formula & system & theory & remark & energy change on moving the solute from a substitutional site in bulk Cu to the segregation site [eV] \\
\hline
Si at the Σ17 (410)[001] symmetric tilt grain boundary in fcc Cu & substituting on the most open Cu site, one solute atom per 0.79 nm² & r2SCAN & this method missed its lab check & 0.31 \\